Simulation summary

DFT-PBE run on TaNbCN [P4/mmm] finished: bulk modulus = 319 GPa
EAM (force field) run on W-Mo compound WMo2 [P-3m1], +2.4% strain along the [0001] axis, no transverse cell relaxation (remark: without LO-TO splitting) finished: highest zone-center phonon frequency = 247 cm⁻¹
LAK run on CSi [P-6m2], +2% strain along the [1-100] axis, no transverse cell relaxation (remark: doubtful) finished: hole mass (harmonic mean over directions) = 0.804 m_e [observed: CSi (6H, P63mc): hole mass 1 m_e (p-type, Hall measurements)]
DFT-PBE run on zinc mercury sulfide (ZnHgS2) [P3m1] (remark: without LO-TO splitting) finished: highest zone-center phonon frequency = 307 cm⁻¹
DFT (LDA) run on S4SbV [P-6m2] (remark: doubtful: it includes the strain energy of another functional's geometry) finished: formation energy = -0.51 eV per atom
LAK run on yttrium gallium indium nitride (Y2GaInN4) [R3m], in the Y2ScInN4 lattice finished: hole mass (harmonic mean over directions) = 0.676 m_e
PET-OMAD-S (machine-learned potential) run on Zr4O7Te [Pmm2], -1.2% uniaxial strain along [010] finished: energy relative to the unstrained cell = 1.135 meV/atom, uniaxial stress, positive in tension = -2.147 GPa
PBE+D3(BJ) run on hafnium vanadium selenide (HfVSe4) [P-3m1], biaxial ε∥ = +1%, (0001) plane finished: volume = 21.8 Å³ per atom
DFT-PBEsol run on Ca3O2Se [P-3m1] finished: volume = 17.0 Å³ per atom
revPBE run on Pb2AsTaO6 [Amm2], +2% uniaxial strain along [001], other dimensions held finished: calculated smallest direct gap = 1.681 eV
PET-MAD-S 1.6 (machine-learned potential) run on magnesium zinc oxide (MgZnO2) [Pmn21] finished: volume = 11.8 Å³ per atom
DFT (LDA) run on scandium aluminum nitride (ScAlN2) [C2/m], sheared by +3% between the [010] and [100] axes finished: mean electron effective mass = 0.33 electron masses